{"compound": "clean GaN(10-10) slab", "system": "surface Ga atom (bonded to 3 N, and to O of the adsorbate; level with the adsorbate-free surface's top heavy atom; Ga-N 1.85 to 1.98 Å, Ga-adsorbate O 1.89 Å) beside reacted hexafluoroacetylacetone (enol) (split into C5HF6O2 (on Ga and N) and H (on N)), coverage 1.01 per nm²", "method": "HSE06 ΔSCF on r²SCAN+rVV10 geometries", "remark": "its lab check passed, but had no case like this; other products may be lower", "ΔE_B(Ga 2p3/2) relative to the substrate line [eV]": 0.06}
{"compound": "amorphous In-Ga-Zn oxide (In:Ga:Zn = 3:1:1)", "system": "In atom (with a share of the trapped electrons; neighbours O at 2.16, 2.17 and 2.22 Å; nearest metal In at 3.04 Å; 2.89 Å from the defect) at interstitial H (charge -1; as a hydroxyl; nearest metals Ga at 2.4 Å, Zn at 2.5 Å, In at 2.6 Å, In at 2.8 Å and In at 2.9 Å)", "method": "LAK ΔSCF on r²SCAN geometries", "remark": "not checked against measurements; a learned potential made the glass; it may ionize in a larger cell; metals trap two of the electrons, and in HSE06 such forms are almost never as stable as charge +1; includes a lasting rearrangement of the glass; without the cell's charged background, about 0.2 eV higher per unit of positive charge", "In 3d XPS binding energy shift vs. the mean over In atoms in the defect-free film [eV]": -0.40}
{"compound": "(0001) face of wurtzite-structure ZnO after hydroxylation, carrying 5.6 OH bridges per nm²", "system": "C atom (in C2H3O2; bonded to 3 H and C) of the adsorbed product of the step OH* + AcOH → OAc* + H2O, coverage 0.92 per nm²", "method": "r²SCAN ΔSCF on r²SCAN+rVV10 geometries", "remark": "not checked against measurements; the slab has an unscreened polarization field; the product may have lower forms", "C 1s XPS chemical shift referenced to the C atom bonded to C and 3 H in the free AcOH molecule [eV]": -2.78, "C 1s BE shift due to initial-state effects (ref. C bound to 3 H and C in AcOH vapour) [eV]": -1.50, "core-hole screening contribution to the C 1s binding energy shift with respect to C bound to 3 H and another C in gaseous AcOH [eV]": -1.28}
{"compound": "a single Al adatom on Au(111) under 1.5% of biaxial compression", "method": "r²SCAN+rVV10", "adatom–Au bond length (shortest) at the most stable site [Å]": 2.49, "vertical distance above the outermost atom of the clean surface, at the minimum-energy site [Å]": 1.85, "Bader charge at the preferred adsorption site [e]": 1.26, "magnitude of the adatom's Hirshfeld magnetic moment (spin only) at the lowest-energy site [μ_B]": 0.00, "energy of the hcp hollow relative to the fcc hollow [eV]": 0.046}
{"compound": "normal-density amorphous SiO2 generated by bond switching", "system": "one Cl2 molecule, at one cell's bottleneck, in a ring of 8 Si and 8 O atoms, centred 2.41 Å from the nearest atom of the undisturbed glass, closest contact Cl to O 2.65 Å", "method": "transition-state theory on r²SCAN+rVV10", "remark": "not checked against measurements; the glass is a bond-switching model; uncertain by an order of magnitude or more; a real film may be far more permeable", "log10(P in mol/m/s/Pa) for the given cell, dilute-gas regime, 200 °C": -33.9, "log10(P in mol/m/s/Pa) for the given cell, dilute-gas regime, 400 °C": -28.7, "log10(P in mol/m/s/Pa) for the given cell, dilute-gas regime, 900 °C": -23.3}
{"compound": "amorphous In-Ga-Zn-O (In:Ga:Zn = 4:2:3)", "system": "O atom (bonded to 4 In; 2.38 Å from the defect) at an O vacancy holding one H (charge -1; as H on metal; the missing O was bonded to 3 In and 1 Zn; nearest metals In at 2.0 Å, In at 2.0 Å, Zn at 2.3 Å, In at 2.7 Å and Zn at 3.2 Å)", "method": "HSE06 on r²SCAN geometries", "remark": "such values missed their lab check; a learned potential made the glass; it may ionize in a larger cell; metals trap two of the electrons, and in HSE06 such forms are almost never as stable as charge +1", "NQCC C_Q for ¹⁷O [MHz]": -4.62}
{"compound": "amorphous In-Ga-Zn-O (In:Ga:Zn = 5:1:3)", "system": "O atom (bonded to 4 In; to 3 In without the defect; 2.97 Å from the defect) at an O vacancy holding one H (charge -1; as H on metal; the missing O was bonded to 2 In and 2 Zn; nearest metals In at 1.7 Å, In at 2.0 Å, Zn at 2.3 Å, Zn at 2.9 Å and Ga at 3.6 Å)", "method": "HSE06 on r²SCAN geometries", "remark": "such values missed their lab check; a learned potential made the glass; it may ionize in a larger cell; metals trap two of the electrons, and in HSE06 such forms are almost never as stable as charge +1", "NQCC C_Q for ¹⁷O [MHz]": 1.88}
{"compound": "C2H4* → CH2CH* + H* on the Al-terminated NiAl(100) surface", "method": "harmonic transition-state theory on RPBE//rev-vdW-DF2", "200 °C forward rate constant, log10(k/s⁻¹)": -0.7, "300 °C forward rate constant, log10(k/s⁻¹)": 1.7, "400 °C forward rate constant, log10(k/s⁻¹)": 3.4, "log10 of the reverse reaction rate per site in s⁻¹ at unit coverages and 300 °C": 2.8, "log10 of the reactive sticking coefficient at 300 °C": -4.1}